Calculations on orthorhombic Ga2In3Ba8 (Cmmm) with DFT (r2SCAN) yield a states at the Fermi level of 0.79 per eV per atom.